Simulation summary

According to HSE, Ca(BF4)2 (C2/m) has a computed bandgap energy of 10.93 eV.